Task: estimate the r2SCAN result for V4FeGaC2 in P-6m2, hexagonal.
Answer: interband ε2 (3 eV) 17 and interband ε2 (5 eV) 12

Q: What does r2SCAN give for Hf2BBi in P6_3/mmc, hexagonal?
A: The interband ε2 (3 eV) is 11 and the interband ε2 (5 eV) is 9.8.